Simulation summary

crystal  symmetry  functional  shear modulus [GPa]  Young's modulus [GPa]  Poisson ratio  density [g/cm³]  hydrostatic bulk modulus [GPa]  universal anisotropy index
Al8Cu4Nd  I4/mmm  r2SCAN  72.5  179  0.23  5.15  111  0.02